First-principles data

formula, symmetry, case, functional, remark, result, experiment
ZrCuSiAs, P4/nmm, under biaxial strain of +2% in the (001) plane, r2SCAN, -, DOS within ~0.2 eV of EF 0.153 states/eV per atom; total energy per atom referenced to zero strain 9.650 meV atom⁻¹; average of the two in-plane principal stresses (tension taken as positive) 4.738 GPa, -
Li₃TaNb₂O₉, Cm, -, LDA, -, "calculated direct gap Eg,dir 3.258 eV", -
gallium monosulfide (GaS), -, "two-dimensional (2D) nanosheet, biaxially strained in plane by +1.2%", HSEsol, -, VBM depth below vacuum 6.79 eV, -
Ti₃Mo₃Si₄, Amm2, same cell size and shape as Ti₃Mo₃Ga₄, PBE, -, calculated electronic band gap 0.00 eV, -
Sn3Si2GeS12, P1, -, PBE, -, cell volume per atom 26.2 Å3/atom, -
AsTe, P6₃/mmc, starting from the wurtzite structure, r²SCAN+D3(BJ), doubtful, DOS within ~0.2 eV of EF 0.532 states/eV per atom, -
PtPd₄RuSi₃, Pm, -, PBEsol, -, volumetric mass density 10.56 g/cc; average nearest-neighbor distance 2.413 Å; lattice constant a 6.164 Å; b lattice parameter 3.626 Å; c-axis length 6.172 Å; conventional-cell β 113.3 degrees, -
CdNiSe₂, R3m, under biaxial strain of +0.8% in the (0001) plane, r2SCAN, -, DOS within ~0.2 eV of EF 0.467 states/eV per atom; mean carrier speed at the Fermi energy 3.424 10⁵ m/s; spin polarization around the Fermi energy -31.95 %; maximum spin magnetic moment on a single atom 1.179 μB, -
FeCoPtNi, Pmmm, [010] axis strained uniaxially by +0.75%, RPBE, -, DOS within ~0.2 eV of EF 0.673 states/eV per atom; spin polarization around the Fermi energy -43.75 %; maximum spin magnetic moment on a single atom 2.897 μB, -
MgCu₂, I4/mmm, [100] axis strained uniaxially by +1.5%, PBE, -, calculated electronic band gap 0.00 eV, "unstrained MgCu2 (Fd-3m): band gap 0 eV (metallic, no gap)"
WZrTe₄, P2₁/m, -, PET-OMat-S (machine-learned potential), doubtful: it includes the strain energy of another functional's geometry, E_form -0.42 eV per atom, -
CdZn₄Se₅, I-4m2, -, PET-MAD-S 1.6 (machine-learned potential), -, cell volume per atom 23.9 Å3/atom, -
W₃MoSe₂Te₆, Pm, "biaxially strained by -4.5% in the (001) plane, cell otherwise fixed", rev-vdW-DF2, -, DOS within ~0.4 eV of EF 0.316 states/eV per atom; total energy per atom referenced to zero strain 67.23 meV atom⁻¹; average of the two in-plane principal stresses (tension taken as positive) -10.60 GPa, -
GeCr₂SiSe₆, R3, -, rVV10, -, cell volume per atom 22.9 Å3/atom, -
spinel cadmium gallium oxide, -, -, LAK, -, hole effective mass mh* harmonically averaged over directions 1.535 m_e, -
GaInAsSb, R3m, -, vdW-DF-cx, -, cell volume per atom 29.3 Å3/atom, -
ZrNb₂V₃N₆, P3m1, [0001] axis strained uniaxially by +1%, RPBE, -, "DOS within ~0.4 eV of EF 0.419 states/eV per atom; total energy per atom referenced to zero strain 1.613 meV atom⁻¹; σ (uniaxial, tension positive) 5.283 GPa", -
HfRhGe, P-62m, at a pressure of 2 GPa, AM05, -, DOS within ~0.2 eV of EF 0.656 states/eV per atom, -
Ag₄ClI₃, P3m1, [11-20] axis strained uniaxially by +2%, PBEsol+D3(BJ), -, "calculated direct gap Eg,dir 0.983 eV", -
Bi₄PO₄Cl, C2/m, -, PBEsol, doubtful: it includes the strain energy of another functional's geometry, E_form -0.95 eV per atom, -
PbSc₂HfO₆, P4/mmm, -, HSEsol, -, "calculated direct gap Eg,dir 1.834 eV", -
Ti₈CN₃, P2/m, -, r2SCAN, -, E_form -1.31 eV per atom, -
TiCo₂Al, P4/mmm, [001] axis strained uniaxially by -1.6%, PBEsol, -, average lateral strain 0.469 %, -
AuAg9InBi, Pm, -, PBEsol, -, volumetric mass density 11.46 g/cc; average nearest-neighbor distance 2.874 Å; lattice constant a 5.939 Å; b lattice parameter 4.085 Å; c-axis length 9.374 Å; conventional-cell β 108.2 degrees, -